Calculated properties

DFT-LDA predicts that Zn2STe (space group I-42d) has an elastic stiffness constant C13 of 56.66 GPa, an elastic stiffness constant C33 of 88.39 GPa, an elastic stiffness constant C44 of 38.22 GPa, a ν (Hill average) of 0.323, an aggregate compressional wave velocity VP of 4.461 km/s and an isotropic aggregate VS of 2.282 km/s.
DFT (PBEsol) gives ditantalum silicide (Ta2Si) (space group I4/mmm) an elastic stiffness constant C13 of 129.0 GPa, an elastic stiffness constant C33 of 420.0 GPa, an elastic stiffness constant C44 of 84.93 GPa, a ν (Hill average) of 0.295, an aggregate compressional wave velocity VP of 5.044 km/s and an isotropic aggregate VS of 2.719 km/s.
DFT (r2SCAN) predicts that FeTa5 (space group P4/mmm) has an elastic stiffness constant C13 of 159.8 GPa, an elastic stiffness constant C33 of 277.3 GPa, an elastic stiffness constant C44 of 73.65 GPa, a largest local spin magnetic moment μ_spin of 1.718 μ_B, a ν (Hill average) of 0.349 and an aggregate compressional wave velocity VP of 4.303 km/s.
DFT (r2SCAN) predicts that MnSi2 (space group P4/mmm) has an elastic stiffness constant C13 of 114.6 GPa, an elastic stiffness constant C33 of 391.4 GPa, an elastic stiffness constant C44 of 116.2 GPa, a ν (Hill average) of 0.255, an aggregate compressional wave velocity VP of 8.352 km/s and an isotropic aggregate VS of 4.789 km/s.
DFT (PBEsol) predicts that Ni3Al (space group I4/mmm) has an elastic stiffness constant C13 of 186.7 GPa, an elastic stiffness constant C33 of 231.5 GPa, an elastic stiffness constant C44 of 136.6 GPa, a ν (Hill average) of 0.331, an aggregate compressional wave velocity VP of 6.280 km/s and an isotropic aggregate VS of 3.159 km/s. In the lab, Ni3Al (L1_2, Pm-3m) shows a Poisson's ratio of 0.3.
r2SCAN+D3(BJ) predicts that ScSiTe3 (space group P-31m) has an elastic stiffness constant C13 of 9.53 GPa, an elastic stiffness constant C33 of 28.07 GPa, an elastic stiffness constant C44 of 9.70 GPa and a ν (Hill average) of 0.227.
DFT (PBEsol) gives CuEu (space group P63/mmc) an elastic stiffness constant C13 of 16.24 GPa, an elastic stiffness constant C33 of 24.70 GPa, an elastic stiffness constant C44 of 11.04 GPa, a largest local spin magnetic moment μ_spin of 6.864 μ_B, a ν (Hill average) of 0.292 and an aggregate compressional wave velocity VP of 2.557 km/s.
DFT (PBEsol) predicts that Pt2ZrY (space group P4/mmm) has an elastic stiffness constant C13 of 111.3 GPa, an elastic stiffness constant C33 of 179.8 GPa, an elastic stiffness constant C44 of 34.59 GPa, a ν (Hill average) of 0.378, an aggregate compressional wave velocity VP of 3.903 km/s and an isotropic aggregate VS of 1.730 km/s.
DFT (PBEsol) gives InK2H5 (space group P4/mmm) an elastic stiffness constant C13 of 9.49 GPa, an elastic stiffness constant C33 of 63.71 GPa, an elastic stiffness constant C44 of 9.97 GPa, a ν (Hill average) of 0.251, an aggregate compressional wave velocity VP of 3.655 km/s and an isotropic aggregate VS of 2.108 km/s.
DFT (PBEsol) predicts that KSrSb (space group P63/mmc) has an elastic stiffness constant C13 of 12.96 GPa, an elastic stiffness constant C33 of 43.77 GPa, an elastic stiffness constant C44 of 20.65 GPa, a ν (Hill average) of 0.232, an aggregate compressional wave velocity VP of 3.540 km/s and an isotropic aggregate VS of 2.092 km/s.
DFT (PBEsol) predicts that In2Ba3O5Se (space group P4/mmm) has an elastic stiffness constant C13 of 47.94 GPa, an elastic stiffness constant C33 of 88.37 GPa, an elastic stiffness constant C44 of 28.56 GPa, a ν (Hill average) of 0.308, an aggregate compressional wave velocity VP of 4.409 km/s and an isotropic aggregate VS of 2.322 km/s.
DFT (PBEsol) gives Li3AgSc4Se8 (space group P-3m1) an elastic stiffness constant C13 of 27.44 GPa, an elastic stiffness constant C33 of 95.73 GPa, an elastic stiffness constant C44 of 26.38 GPa, a ν (Hill average) of 0.258, an aggregate compressional wave velocity VP of 4.531 km/s and an isotropic aggregate VS of 2.587 km/s.
DFT (PBEsol) predicts that Cu2Rh5Mn (space group I4/mmm) has an elastic stiffness constant C13 of 183.8 GPa, an elastic stiffness constant C33 of 302.3 GPa, an elastic stiffness constant C44 of 157.4 GPa, a largest local spin magnetic moment μ_spin of 2.377 μ_B, a ν (Hill average) of 0.281 and an aggregate compressional wave velocity VP of 5.906 km/s.
DFT (PBEsol) gives Co5Fe4 (space group I4/mmm) an elastic stiffness constant C13 of 182.5 GPa, an elastic stiffness constant C33 of 304.8 GPa, an elastic stiffness constant C44 of 149.4 GPa, a largest local spin magnetic moment μ_spin of 2.628 μ_B, a ν (Hill average) of 0.298 and an aggregate compressional wave velocity VP of 6.408 km/s.
DFT (PBEsol) gives Fe7Ir (space group P4/mmm) an elastic stiffness constant C13 of 169.9 GPa, an elastic stiffness constant C33 of 307.8 GPa, an elastic stiffness constant C44 of 125.3 GPa, a largest local spin magnetic moment μ_spin of 2.514 μ_B, a ν (Hill average) of 0.300 and an aggregate compressional wave velocity VP of 5.731 km/s.
DFT (PBEsol) predicts that Ga4Fe2Sc (space group I4/mmm) has an elastic stiffness constant C13 of 56.52 GPa, an elastic stiffness constant C33 of 268.5 GPa, an elastic stiffness constant C44 of 47.69 GPa, a largest local spin magnetic moment μ_spin of 1.756 μ_B, a MAE per atom (> 0 for easy axis) of -0.084 meV/atom and a uniaxial magnetocrystalline anisotropy constant Ku (positive for easy axis) of -0.957 MJ/m³.
DFT (PBEsol) predicts that HfFeAs (space group P-62m) (remark: not the ground state) has an elastic stiffness constant C13 of 174.3 GPa, an elastic stiffness constant C33 of 277.2 GPa, an elastic stiffness constant C44 of 125.4 GPa, a largest local spin magnetic moment μ_spin of 1.150 μ_B, a ν (Hill average) of 0.327 and an aggregate compressional wave velocity VP of 4.711 km/s.
DFT (r2SCAN) predicts that Pt5Gd2Si2 (space group P4/mmm) has an elastic stiffness constant C13 of 146.9 GPa, an elastic stiffness constant C33 of 249.0 GPa, an elastic stiffness constant C44 of 84.22 GPa, a largest local spin magnetic moment μ_spin of 6.807 μ_B, a ν (Hill average) of 0.354 and an aggregate compressional wave velocity VP of 4.035 km/s.
BEEF-vdW gives AgAu (space group I41/amd) (initial space group I41/amd) an elastic stiffness constant C13 of 87.42 GPa, an elastic stiffness constant C33 of 112.5 GPa, an elastic stiffness constant C44 of 37.85 GPa, a ν (Hill average) of 0.381, an aggregate compressional wave velocity VP of 3.063 km/s and an isotropic aggregate VS of 1.344 km/s.
DFT (PBEsol) predicts that HgMgGe2P4 (space group I-4) has an elastic stiffness constant C13 of 57.40 GPa, an elastic stiffness constant C33 of 93.68 GPa, an elastic stiffness constant C44 of 45.60 GPa, a ν (Hill average) of 0.296, an aggregate compressional wave velocity VP of 5.016 km/s and an isotropic aggregate VS of 2.701 km/s.
DFT (r2SCAN) predicts that Au3Mn (space group I4/mmm) (remark: not the ground state) has an elastic stiffness constant C13 of 129.9 GPa, an elastic stiffness constant C33 of 162.8 GPa, an elastic stiffness constant C44 of 43.84 GPa, a largest local spin magnetic moment μ_spin of 4.458 μ_B, a ν (Hill average) of 0.404 and an aggregate compressional wave velocity VP of 3.354 km/s.
rev-vdW-DF2 gives LaFI2 (space group R3m) an elastic stiffness constant C13 of 7.89 GPa, an elastic stiffness constant C33 of 27.19 GPa, an elastic stiffness constant C44 of 6.43 GPa and a ν (Hill average) of 0.282.
DFT (PBEsol) predicts that PbBa4O5 (space group I4/m) has an elastic stiffness constant C13 of 50.63 GPa, an elastic stiffness constant C33 of 141.6 GPa, an elastic stiffness constant C44 of 33.15 GPa, a ν (Hill average) of 0.299, an aggregate compressional wave velocity VP of 4.354 km/s and an isotropic aggregate VS of 2.332 km/s.
DFT (PBEsol) gives TaPbNO2 (space group P4/mmm) (at the lattice parameters of BaTaNO2) an elastic stiffness constant C13 of 105.2 GPa, an elastic stiffness constant C33 of 405.4 GPa, an elastic stiffness constant C44 of 92.47 GPa, a ν (Hill average) of 0.265, an aggregate compressional wave velocity VP of 5.547 km/s and an isotropic aggregate VS of 3.136 km/s.